Simulation summary

HfNb3Ta4Ge4 (Amm2) was studied in MACE-MPA-0 (machine-learned potential), where its formation enthalpy equals -0.39 eV atom⁻¹. Ga₂Al₂BSb₅ (R3m, no. 160) was studied in PET-OMAD-S (machine-learned potential), where its formation enthalpy equals 0.08 eV atom⁻¹. Within r2SCAN+rVV10, Sr₂MnZnO₂Te₂ (Cm, no. 8) (remark: doubtful: it includes the strain energy of another functional's geometry) is found to have a formation enthalpy of -1.88 eV atom⁻¹. Within LAK, Al₃InS₄Se₂ (Cm, no. 8) (remark: doubtful: it includes the strain energy of another functional's geometry) is found to have a formation enthalpy of -1.08 eV atom⁻¹. Within DFT (LDA), InPO4 (I41/amd) is found to have a formation enthalpy of -2.28 eV atom⁻¹. SiAsN (P2₁3, no. 198) was studied in PET-OMAD-S (machine-learned potential), where its formation enthalpy equals 0.05 eV atom⁻¹. In₆Al₂P₅As₃ (Cm, no. 8) was studied in DFT-PBEsol, where its formation enthalpy equals -0.27 eV atom⁻¹. Within PET-MAD-S 1.6 (machine-learned potential), Cd4PbS4Se (R3m) is found to have a formation enthalpy of -0.73 eV atom⁻¹. Within DFT-r2SCAN, In₃AlSb₃As (Pmm2, no. 25) is found to have a formation enthalpy of -0.28 eV atom⁻¹. CdAsP (I2₁2₁2₁, no. 24) was studied in SCAN (remark: doubtful: it includes the strain energy of another functional's geometry), where its formation enthalpy equals -0.12 eV atom⁻¹. Within PET-OMat-S (machine-learned potential), SrMgAgSn₂ (I4̄m2, no. 119) is found to have a formation enthalpy of -0.43 eV atom⁻¹. AgV₂Ga₄ (I4/mmm, no. 139) was studied in DFT-HSE06, where its formation enthalpy equals -0.13 eV atom⁻¹.